We ran DFT-r2SCAN on hexagonal Mg6MnN5 (#193) and found that its field gradient Vzz (Mg) is 1.59 ×10²¹ V/m², its field gradient's asymmetry (Mg) is 0.49, its quadrupole coupling size (Mg) is 7.63 MHz, its highest NQR line (Mg) is 2.19 MHz, its field gradient Vzz (Mn) is -0.81 ×10²¹ V/m² and its field gradient's asymmetry (Mn) is 0.00.
We ran r²SCAN+rVV10 on triclinic C14H13IN2O3 (#2) and found that its field gradient Vzz (I) is 117 ×10²¹ V/m², its field gradient's asymmetry (I) is 0.15, its quadrupole coupling size (I) is 1950 MHz and its highest NQR line (I) is 582 MHz.
When cubic Sc12Ni6Au (#204) is calculated with DFT-r2SCAN, the field gradient Vzz (Sc) is 1.50 ×10²¹ V/m², the field gradient's asymmetry (Sc) is 0.47, the quadrupole coupling size (Sc) is 7.96 MHz, the highest NQR line (Sc) is 1.67 MHz, the field gradient Vzz (Ni) is -6.48 ×10²¹ V/m² and the field gradient's asymmetry (Ni) is 0.82.
When cubic LiEu4B3N6 (#229) is calculated with DFT-r2SCAN, the field gradient Vzz (Li) is 0.00 ×10²¹ V/m², the field gradient Vzz (Eu) is -18.1 ×10²¹ V/m², the field gradient's asymmetry (Eu) is 0.00, the quadrupole coupling size (Eu) is 394 MHz, the highest NQR line (Eu) is 118 MHz and the field gradient Vzz (B) is -3.39 ×10²¹ V/m².